First-principles data

| Formula | Case | Theory | Remark | Result |
|---|---|---|---|---|
| H atom loss from gaseous PHBr to form PBr | - | r²SCAN-D4//ωB97X-D3(BJ) | not checked against measurements | bond dissociation energy at 0 K 2.99 eV |
| amorphous In-Ga-Zn oxide (In:Ga:Zn = 1:1:2) | 18 Ga atoms, defect-free, quenched sample 5 | r²SCAN with semicore states | such values missed their lab check; a learned potential made the glass | mean size of the quadrupole coupling C_Q of ⁷¹Ga (over all) 14.6 MHz; mean size of the quadrupole coupling C_Q of ⁷¹Ga (over the 17 bonded to 4 O) 14.2 MHz |